Calculated properties

1. H2O2/F⁻-mediated oxidation of the Ge-Ge bond of GeH(OH)2-GeH3 (cluster model for Ge) in water, microsolvated by 3 additional waters, 1 M etchant with its components preassociated, oxidation via a stepwise route: ωB97M-V/SMD//B3LYP-D4 (remark: this method missed its lab check; the change with temperature is unreliable; ωB97M-V's barriers for Ge and SiGe are far above those from measured etch rates) Δ‡G at 80 °C (greatest increase from the reactants or any preceding local minimum) 138.9 kJ mol⁻¹, log10 of the Eyring rate constant per bond (s⁻¹) at 80 °C and 1 M preassociated etchant -7.7
2. t-Hf0.5Zr0.5O2 (110) slab in vacuum (P42/nmc, 12 cation layers), pristine surface, alternating planes of hafnium and zirconium, indexed using lattice parameters 3.6, 3.6 and 5.2 Å: LDA on r2SCAN+rVV10 geometries (remark: not checked against measurements; it may have no barrier to the lower form; only metastable) magnitude of the vacuum potential step across the slab 0.01 eV
3. amorphous In-Ga-Zn oxide (In:Ga:Zn = 1:2:1), O atom (neighbours Ga at 1.87 Å (which has 4 O), Zn at 2.08 Å (4 O), In at 2.18 Å (6 O), In at 2.40 Å (6 O); 2.6 Å from the defect) at an O vacancy (charge +2; the missing O was bonded to 1 In and 2 Ga; nearest metals In at 2.4 Å, Ga at 2.4 Å, Zn at 2.7 Å, Zn at 2.8 Å and Zn at 3.0 Å), 1 eV broadening, energy scale calibrated to ZnO's measured peak: LAK with a full core hole on r2SCAN geometries (remark: such values missed their lab check; a learned potential made the glass) rising-edge energy at 0.25 Mb in the O K-edge absorption spectrum 532.08 eV, intensity-weighted mean energy of the O K-edge absorption (528–548 eV) 538.14 eV, O K-edge NEXAFS peak position (1st of 2) 534.3 eV, hν at the 2nd of 2 O K-edge absorption maxima 537.8 eV
4. a 4-layer stack of GaSe in AbbA BccB CaaC BccB stacking, sites lettered from the bottom, anions in capitals: rev-vdW-DF2 with spin-orbit coupling (remark: not checked against measurements) avg. ESP at layer 2 atoms minus avg. ESP at layer 1 atoms (bottom-up numbering) -12.4 mV, avg. ESP at layer 3 atoms minus avg. ESP at layer 2 atoms (bottom-up numbering) -25.0 mV, avg. ESP at layer 4 atoms minus avg. ESP at layer 3 atoms (bottom-up numbering) 13.6 mV
5. cubic rhodium (Fm-3m, #225), pair of substitutional titanium (replacing rhodium) and interstitial oxygen atoms, 108-site supercell, pair distance 1.87 Å, no shared host neighbors, O coordinated to 3 Rh: DFT (r2SCAN) V_rel(pair) − ΣV_rel(isolated defects) -1.0 Å³, maximum host-atom displacement 0.26 Å, net Bader charge of titanium 1.61 e, minimum Ti-Rh distance 2.51 Å, Ti off-site displacement 0.26 Å, net Bader charge of oxygen -0.96 e
6. amorphous In-Zn oxide (In:Zn = 5:1), In atom (bonded to 6 O; 3.91 Å from the defect) at an O vacancy holding one H (charge -1; as H on metal; the missing O was bonded to 3 In; nearest metals In at 1.8 Å, In at 2.1 Å, In at 2.4 Å, In at 3.4 Å and In at 3.6 Å): LAK on r2SCAN geometries (remark: such values missed their lab check, which had only other elements; a learned potential made the glass; it may ionize in a larger cell; metals trap two of the electrons, and in HSE06 such forms are almost never as stable as charge +1; the sign means little, as η is near 1) indium-115 quadrupolar coupling C_Q -152 MHz
7. initially bare hexagonal La2O3(0001) after adsorption of 1.7 HCl per nm², 1.20 nm² supercell: r2SCAN+rVV10 change in vacuum level on surface modification, aligned to the potential in the slab interior 0.38 eV
8. reaction of SiF3-SiF3 with H2O in water breaking the Si-Si bond (Si cluster model), model with 3 extra explicit waters, reacting associatively in pure water: r2SCAN-D4/SMD//B3LYP-D4 (remark: this method missed its lab check) free-energy change for forming the third intermediate (cleaved bond, new group at the reaction centre) from the separated reactants at 25 °C 17.8 kJ mol⁻¹, Gibbs energy ΔG of the post-reactive complex relative to the reactants at infinite separation (25 °C) -127.3 kJ mol⁻¹
9. h-BN (P63/mmc), C on N's site next to Mg on B's site, at the measured lattice, charge 0, atom: Mg with 3 N at 1.94 to 2.14 Å and 1 C at 2.11 Å, part of the defect: DFT (r2SCAN) Mg Bader charge q (ground state) 1.61 e
10. amorphous In-Ga oxide (In:Ga = 1:2), Ga atom (bonded to 5 O; to 4 O without the defect; 2.51 Å from the defect) at interstitial H (charge -1; as a hydroxyl; nearest metals Ga at 2.5 Å, Ga at 2.5 Å, Ga at 2.5 Å, Ga at 2.6 Å and In at 2.8 Å): DFT (r2SCAN) (remark: not checked against measurements; a learned potential made the glass; metals trap two of the electrons, and in HSE06 such forms are almost never as stable as charge +1; includes a lasting rearrangement of the glass; without the cell's charged background, about 0.2 eV higher per unit of positive charge; with the core hole its sign may differ) initial-state contribution to the Ga 1s binding energy shift from the average over Ga atoms in the defect-free film -0.09 eV, initial-state contribution to the Ga 1s binding energy shift, referenced to the same atom with no defect present -0.23 eV
11. reactant complex of the gas-phase ligand exchange RhCl3 + Si(CH3)3(N(CH3)2) → Rh(N(CH3)2)Cl2 + SiCl(CH3)3, 2S+1 = 1: ωB97M-V//ωB97X-D3(BJ) (remark: not checked against measurements; a ground state's spin is unsure) relative enthalpy ΔH at 298 K (isolated reactants taken as zero) -183.8 kJ mol⁻¹
12. neodymium-doped tetragonal HfO2 (space group P42/nmc) with Nd on 6.25% of its cation sites and compensating vacancies on 1.56% of its O sites, epitaxially strained to the (111) plane of the polar phase at 0% biaxial strain, in its own lowest-energy orientation, single Hf30Nd2O63 SQS: HSE06 on r2SCAN+rVV10 geometries (remark: not checked against measurements; the tetragonal cell is distorted, and is tetragonal only on average; 4f levels left out) shift of the highest occupied level from its position in the polar Pca2_1 film, using anion alignment -0.03 eV, CBM relative to the polar Pca21 film's CBM, anion-aligned 0.91 eV
13. amorphous In-Ga oxide (In:Ga = 1:1), O atom (bonded to 3 In and 1 Ga; to 3 In without the defect; 3.73 Å from the defect) at interstitial H (charge +1; as a hydroxyl; nearest metals Ga at 2.4 Å, Ga at 2.4 Å, In at 2.8 Å, In at 2.9 Å and Ga at 3.0 Å): DFT (r2SCAN) (remark: not checked against measurements; a learned potential made the glass; includes a lasting rearrangement of the glass; without the cell's charged background, about 0.2 eV higher per unit of positive charge; with the core hole its sign may differ) initial-state contribution to the O 1s binding energy shift from the average over O atoms in the defect-free film 0.24 eV, initial-state contribution to the O 1s binding energy shift, referenced to the same atom with no defect present 1.14 eV
14. low-cristobalite SiO2(101) carrying 4.9 non-geminal silanols per nm², with 2.5 HF per nm² added, one impact of a neutral 25 eV Ar atom, 0° off-normal, 0 K slab, initial line of flight 1.30 Å from O (z = 1.1 Å) and 0.26 Å from Si (z = 2.1 Å), depth z positive into the slab from the outermost host atom: r2SCAN molecular dynamics (remark: one trajectory, not a mean) kinetic energy (KE) of the bombarding particle after 38.7 fs 11.25 eV, kinetic energy (KE) of the bombarding particle after 44.7 fs 3.45 eV, kinetic energy (KE) of the bombarding particle after 80.7 fs 1.51 eV, kinetic energy (KE) of the bombarding particle after 101.7 fs 1.92 eV, kinetic energy (KE) of the bombarding particle after 121.2 fs 2.08 eV, kinetic energy (KE) of the bombarding particle after 160.2 fs 2.16 eV
15. gaseous Ir(OH)3F3: ωB97M-V//ωB97X-D3(BJ) spin multiplicity of the ground state 4
16. TiN(111), with a full layer of NH in the places of the next N, C atom (bonded to 3 H and Al; one of 2 alike) of intact adsorbed AlMe2(OiPr), coverage 1.08 per nm²: r2SCAN ΔSCF on r2SCAN+rVV10 geometries (remark: its lab check passed, but had no case like this; an idealized termination; the hole is probably overscreened in this small cell) E_B(C 1s) (E_F = 0, calibrated to one experimental line) 283.93 eV
17. (0001)-oriented β-Si3N4 covered by NH2 and NH species at respective areal densities of 6.0 and 6.0 per nm², etch step (*N)2(*NH)SiF + HF(g) + H2O(g) → (*N)2SiF2···*NH2 + H2O(g) (HF adding across the Si-N back bond (to *NH), with H2O as the proton's relay; biaxially strained by -2%), cell area 1.44 nm²: rev-vdW-DF2//r2SCAN+rVV10 (remark: not checked against measurements; other bonds change too) ΔE_rxn with reactants and products at infinite separation 0.24 eV, final-state energy relative to the separated reactants (products still adsorbed) -0.18 eV, desorption energy E_des of the volatile product 0.42 eV
18. bare monoclinic ZrO2(001), ordered monolayer of the sulfonic acid C12H26O3S (R-SO3H → RSO3* + H*, R = dodecyl, H* on a surface anion), 3.73 molecules per nm², 1 per cell: BEEF-vdW on rev-vdW-DF2 geometries (remark: this kind of calculation missed its lab check; such changes were mostly too negative; the surface may rebuild to a lower form) change in work function after coating, taken as the vacuum-level step with band bending neglected -0.88 eV
19. amorphous In-Ga-Zn oxide (In:Ga:Zn = 1:1:2), O atom (bonded to 1 In and 2 Zn; 2.28 Å from the defect) at an O vacancy (charge +2; the missing O was bonded to 2 In and 2 Zn; nearest metals Zn at 2.3 Å, In at 2.3 Å, In at 2.4 Å, Zn at 2.9 Å and Zn at 3.2 Å): DFT (r2SCAN) (remark: not checked against measurements; a learned potential made the glass; includes a lasting rearrangement of the glass; without the cell's charged background, about 0.2 eV higher per unit of positive charge; with the core hole its sign may differ) initial-state contribution to the O 1s binding energy shift from the average over O atoms in the defect-free film -0.13 eV, initial-state contribution to the O 1s binding energy shift, referenced to the same atom with no defect present 0.77 eV
20. hexagonal vanadium nitride (P-6m2, #187), Ta solute, chemical potentials bounded by the elemental phases or spontaneous vacancy formation, competing compounds not considered: DFT (r2SCAN) (remark: this method missed its lab check) activation energy for V-vacancy-mediated diffusion at equilibrium under V-rich conditions, referenced to the most stable site 7.16 eV, activation energy for V-vacancy-mediated diffusion at equilibrium under N-rich conditions, referenced to the most stable site 4.45 eV
21. gaseous InH3(NMe3), name: trihydrido(trimethylamine)indium: G0W0@ωB97X-D3(BJ)//ωB97X-D3(BJ) (remark: not checked against measurements) negative of the energy of occupied level 8 relative to vacuum, counted from the highest, degenerate levels grouped 17.4 eV, negative of the energy of occupied level 9 relative to vacuum, counted from the highest, degenerate levels grouped 20.7 eV, negative of the energy of occupied level 10 relative to vacuum, counted from the highest, degenerate levels grouped 23.2 eV, negative of the energy of occupied level 11 relative to vacuum, counted from the highest, degenerate levels grouped 23.9 eV, negative of the energy of occupied level 12 relative to vacuum, counted from the highest, degenerate levels grouped 29.7 eV
22. α-alumina, nearest-neighbor Y_Al–C_Al pair, charge 0, spin 1/2, about C1 symmetry, nucleus: O with 4 Al at 1.85 to 1.98 Å, 2.5 Å from the atom with the most spin: PBEsol on HSE06 geometries ¹⁷O A_iso -10.9 MHz, ¹⁷O anisotropic HFCC A_aniso (A∥ = A_iso + 2A_aniso) -4.10 MHz, oxygen-17 quadrupole coupling constant (QCC) 2.38 MHz, atomic spin population (Voronoi partitioning) 0.028 electrons
23. second intermediate minimum on the reaction profile for Si–N scission by OH⁻ in the water-solvated silicon nitride model cluster Si(NH2)2(OH)-NHSiH3, 6 further explicit waters, etchant at 1 mol/L, associative path; at this point: adduct: B3LYP-D4/C-PCM internuclear distance of the scissile Si–N bond to the leaving group 1.764 Å
24. C (Fd-3m), vanadium (V, which isn't a vacancy) on C's site, charge 0, spin 1/2, about D2d symmetry, nucleus: C with 4 C at 1.54 to 1.56 Å, 2.97 Å from the atom with the most spin, mean of 4 alike: DD-PBE0 on HSE06 geometries isotropic ¹³C hyperfine coupling constant -1.19 MHz, b(¹³C) (where A∥ = a + 2b) 0.70 MHz, atomic spin population (Voronoi partitioning) -0.001 electrons